Y-doped polar orthorhombic HfO2 (Pca2₁) with Y on 6.25% of cation sites and charge-compensating vacancies on 1.56% of O sites, Hf30Y2O63 SQS supercell, one configuration, matched to the polar phase's (001) plane at +3% biaxial strain, own lowest-energy orientation by LDA (remark: not checked against measurements) => smallest pseudocubic lattice constant 4.895 Å, intermediate pseudocubic lattice constant 5.142 Å, pseudocubic long-axis length 5.350 Å
gaseous GaCl2(NEtMe), name: dichloro(ethylmethylamido)gallium by binary-encounter-Bethe (BEB) theory on G0W0 levels//ωB97X-D3(BJ) (remark: not checked against measurements) => total electron-impact ionization cross section Q_ion(70 eV) 20.2 Å², total electron-impact ionization cross section Q_ion(100 eV) 19.7 Å², total electron-impact ionization cross section Q_ion(200 eV) 15.8 Å², total electron-impact ionization cross section Q_ion(500 eV) 9.48 Å², total electron-impact ionization cross section Q_ion(1000 eV) 5.84 Å²
Si nitride Si-N bond cleavage by H2F3⁻ (Si(OH)F2-NHSiH3 cluster, aqueous phase), associative attack at 1 molar etchant, with 3 more water molecules included explicitly by LC-ωPBE-D3(BJ)/SMD//B3LYP-D4 (remark: this method missed its lab check; the change with temperature is unreliable; ωB97M-V's Si-N barriers are far below those from measured etch rates) => log10(k_Eyring/s⁻¹) per bond at 80 °C with 1 mol/L etchant 6.1
additional N atom in a-Ru80P20, in one cell, at the highest saddle of the easiest endless path, with nearby atoms Ru 1.87, Ru 1.89, Ru 1.95, Ru 2.00 Å away by r2SCAN (remark: a learned potential made the glass; no mode is imaginary here, as the unstable one also moves the host) => lowest of the three N vibrational frequencies with host atoms fixed 269 cm^-1, intermediate of the three vibrational eigenfrequencies of the N atom in a static host 557 cm^-1, frequency of the highest of three localized N vibrations with the host held fixed 840 cm^-1
SiH2I2 adsorbed on Si-terminated PtSi(011) (axes b < a < c) precovered with 5.1 F per nm², 1.58 nm² cell by r2SCAN+rVV10//rev-vdW-DF2 (remark: the same calculation in rev-vdW-DF2 missed its lab check on clean surfaces; it may split as it lands; it binds differently on the clean surface) => shift in adsorption energy vs. the clean surface (positive if weaker) 0.11 eV
bare Cu(111) surface, F atom (bonded to C; one of 6 alike) of intact adsorbed hexafluoroacetylacetone (enol), coverage = 1.14/nm2 by RPBE ΔSCF on r2SCAN+rVV10 geometries (remark: not checked against measurements) => core-level F 1s binding-energy shift (relative to F bonded to C in gaseous Hhfac, a mean over 6 such atoms, after adding the adsorbate-free surface's work function) -2.36 eV
Al4Sb3As [P-43m], Cu on Al's site, an ordered alloy by HSE06 (remark: this method missed its lab check on levels) => zero-phonon line (ZPL) for electron capture at q = -1 0.58 eV, relaxation energy for electron capture in charge state -1 0.15 eV, avg. phonon energy (e⁻ capture at q = -1) 28 meV, Huang–Rhys factor S (lower bound, electron capture, q = -1) 5.3, classical activation energy for non-radiative electron capture by a centre of charge -1 0.32 eV, luminescence band maximum for radiative capture of an electron by the defect with charge -1 0.44 eV
clean Ge(111)-(2×2) adatom reconstruction, reaction Ga(C2H5)3(g) → Ga(C2H5)2* + C2H5* (dissociative adsorption; Ga(C2H5)2 goes to the Ge rest atom and C2H5 to the Ge adatom) at an adatom and the nearest rest atom (bare Ge and bare Ge), 1.66 nm² surface cell by r2SCAN+rVV10 (remark: this method missed its lab check on barriers) => ΔE‡ (from the adsorbed state) 0.39 eV, transition-state energy relative to the separated reactants -0.79 eV, barrier for the reverse reaction 0.96 eV, maximum uphill energy along the reaction pathway, from any state to any later one 0.39 eV
W(110) + 1.2 S/nm² (adsorbed on the bare surface), 0.85 nm² surface cell by r2SCAN+rVV10 => broken backbonds per supercell 0
cubic indium sesquioxide, indium-site rhodium, charge +1, spin 1/2, on the In site with 6 O at a mean 2.18 Å, about Ci symmetry, nucleus: O with 1 Rh at 2.00 Å and 3 In at 2.21 to 2.28 Å, 2.0 Å from the atom with the most spin, mean of 2 alike by HSE06 => isotropic ¹⁷O hyperfine constant A_iso -2.00 MHz, electron–nuclear dipolar coupling constant T for ¹⁷O (A∥ = A_iso + 2T) -6.99 MHz, ¹⁷O quadrupolar coupling constant C_Q -4.54 MHz, electric field gradient asymmetry parameter 0.64, spin density integrated over the atom's Voronoi cell 0.034 electrons, atomic p spin population ρ_p (PAW sphere) 0.022 electrons
F-43m GaAs with [Sn_As] = 1.4×10²¹ cm⁻³ (6.25% of As sites), regularly spaced neutral dopants, constrained to the pristine r2SCAN cell, no SO coupling by TASK on r2SCAN geometries (remark: not checked against measurements) => distance of E_F below the VB edge (undoped host, equal number of holes, jellium countercharge) 0.362 eV
BAs [F-43m], in tension along [210], other stresses relaxed by HSE06 on r2SCAN geometries (remark: the same calculation in r2SCAN missed its lab check) => ideal tensile strength estimated at the r2SCAN peak strain 39.7 GPa
aqueous Si–Si hydrolysis of the silicon model cluster Si(SiH3)(OH)2–SiH3, associative pathway in pure water, 6 extra explicit H2O by ωB97M-V/C-PCM//B3LYP-D4 (remark: this method missed its lab check) => Gibbs free energy barrier at 25 °C (largest rise from the reactants or any preceding minimum) 86.6 kJ/mol, log10 of the Eyring rate constant per bond (s⁻¹) in pure water at 25 °C -2.4
HfO2/SiO2/Si0.75Ge0.25(001) (channel strained to Si), Si dangling bond (backed by two Ge and one Si) with added F (charge 0; at the Si0.75Ge0.25/SiO2 interface at the channel's lower face; nearest its centre are F at 0.8 Å, Si at 0.8 Å and Ge at 2.7 Å) in a stack by PBEsol on HSE06 geometries (remark: atoms' shifts narrowly missed their lab check; one small model of the interface; the alloy is an ordered stand-in) => defect-induced initial-state O 1s core-level shift for one atom 3.6 Å from the defect center 0.03 eV, defect-induced initial-state O 1s core-level shift for one atom 3.7 Å from the defect center 0.02 eV, defect-induced initial-state Si 2p core-level shift for one atom 3.8 Å from the defect center -0.03 eV, defect-induced Si 2p core-level binding energy shift (initial-state approximation, single atom at 4.1 Å from the defect centre, lower-valued of 2 groups there) -0.03 eV, defect-induced Si 2p XPS binding energy shift in the initial-state approximation for the one atom of the higher-valued of 2 types located 4.1 Å from the center of the defect 0.05 eV, defect-induced initial-state Si 2p core-level shift for one atom 4.2 Å from the defect center 0.04 eV
alpha-Al2O3 [R-3c], Hg on Al's site, net spin 0 μB at charge -1 and 1 μB at charge -2 by r2SCAN (remark: this method missed its lab check) => double acceptor level (−1/−2) above E_v 6.45 eV, double acceptor level (−1/−2) below E_c 0.70 eV
beta-silicon nitride, complex formed by silicon-site carbon and silicon-site germanium, net spin moment: 0 μB for charge 0, 1 μB for charge -1, metastable defect configuration for charge 0 by DD-r2SCAN + one-dimensional multiphonon theory with HSE06 coupling (remark: from an extrapolated curve; such values missed their lab check badly, and real capture can be far faster) => direct nonradiative multiphonon electron capture cross section at T = 300 K, initial charge state 0 9.3e-15 cm²
the reaction NiCp(NO)* → Ni(cyclo[CCHCHCHCH])(NO)* + H* on Ni/Si-terminated NiSi(111) precovered with 5.2 CH3 per nm², 1.16 nm² cell by harmonic transition-state theory on r2SCAN+rVV10//rev-vdW-DF2 (remark: the same calculation in rev-vdW-DF2 missed its lab check on clean surfaces' barriers; the layer rearranges into a higher form than its reference, and a lower one may exist; an adsorbed state may be short-lived; the barrier may be too high, as the path starts above the reactants' lowest state; may be too fast, as any rise to the separated fragments isn't counted) => log10 of the forward rate constant in s⁻¹ at 200 °C -5.4, log10 of the forward rate constant in s⁻¹ at 300 °C -2.2, log10 of the forward rate constant in s⁻¹ at 400 °C 0.0
the aqueous cleavage of the Si-Si bond of SiF3-SiH(SiH3)2 (a cluster model of silicon) by HF, 3 further explicit waters, etchant at 1 mol/L, associative path by PBE0-D3(BJ)/SMD//B3LYP-D4 (remark: this method missed its lab check) => Gibbs energy change ΔG for forming the prereaction complex from the separated reactants at 25 °C 24.7 kJ/mol, ΔG‡(TS1) vs. separated reactants (Si–F formation + H transfer, 25 °C) 33.2 kJ/mol, relative free energy ΔG of the adduct IM1 at 25 °C (separated reactants taken as zero) 3.6 kJ/mol, Gibbs free energy of TS2 (Si–Si bond cleavage) relative to the separated reactants at 25 °C 86.5 kJ/mol, Gibbs free energy change at 25 °C from the separated reactants to the second intermediate, with the bond broken and a new group bonded to the central atom 79.4 kJ/mol, ΔG(separated reactants → product complex) at 25 °C -68.1 kJ/mol
AlIr [Pm-3m, #221], chromium diffusion by exchange with a vacancy, substituting for Al, as a complex with a vacant Al site by PBEsol on r2SCAN geometries (remark: not checked against measurements; activation energies built on it missed their lab check) => activation energy for migration in three dimensions 3.47 eV, energy of the highest solute–vacancy exchange transition state above the lowest-energy solute–vacancy pair 3.47 eV
zirconium trialuminide [I4/mmm, #139], isolated 2.8 nm thick (001) slab, D0₂₃, 19 layers, double-sided Al termination with the cleavage plane 2.14 Å above the next Al/Zr layer, 300 K, conduction along [110] by r2SCAN (remark: not checked against measurements) => width-normalised ballistic conductance for a chemical potential shift of -0.2 eV 14.5 G₀/nm, width-normalised ballistic conductance for a chemical potential shift of -0.1 eV 15.3 G₀/nm, width-normalised ballistic conductance for a chemical potential shift of +0.1 eV 16.8 G₀/nm, width-normalised ballistic conductance for a chemical potential shift of +0.2 eV 17.5 G₀/nm
Mo2C [Pbcn], interstitial N, most stable site, N taken from NH3 with release of H2 by RPBE on rescaled r2SCAN geometries (remark: not checked against measurements; the lowest interstitial has a host atom off its site, which may take a high barrier to reach; in the undisturbed crystal it would dissolve less, bind to vacancies more strongly and perhaps move faster) => solution energy without ZPE correction 1.92 eV, solution energy including r2SCAN zero-point energy 1.51 eV
HfF* + H* → Hf* + HF* on Si-terminated HfSi(210) (axes b < c < a) by harmonic transition-state theory on optB88-vdW//rev-vdW-DF2 (remark: the same calculation in rev-vdW-DF2 missed its lab check on barriers; a lower minimum lies just before the saddle) => log10 of the site-normalized forward rate constant in s⁻¹ at unit coverages, 200 °C -15.9, log10 of the site-normalized forward rate constant in s⁻¹ at unit coverages, 300 °C -10.9, log10 of the site-normalized forward rate constant in s⁻¹ at unit coverages, 400 °C -7.3
a-GeS2, one CO2 molecule by r2SCAN+rVV10 (remark: not checked against measurements; a learned potential made the glass; in some cells a structure isn't fully relaxed) => ΔE_sol (free gas → lowest-energy site, negative if exothermic, median over 5 cells) -0.40 eV, incorporation energy with zero-point correction at the most stable site (from the free gas, negative if exothermic, median over 5 cells) -0.38 eV
short-circuited Pt(111)/Hf0.5Zr0.5O2(111)/Pt(111) capacitor with the film in the ferroelectric Pca2_1 phase, 6 cation planes thick, ordered alloy, fcc Pt strained to fit the film, abrupt single-domain model, polarization counted from cubic fluorite, with La in place of all the outermost cations and 1/2 O removed for each outermost cation at its top interface, polarized toward the top interface by PBEsol with a finer k-mesh on r2SCAN+rVV10 geometries (remark: the same calculation in HSE06 missed its lab check; an electrode reconstructed) => electron injection barrier at the electrode from which the polarization points away 2.14 eV, φ_Bn at the interface where P points from the film into the electrode 2.68 eV, hole Schottky barrier height with polarization pointing away from the interface 1.84 eV, p-type Schottky barrier with polarisation pointing towards the interface 1.30 eV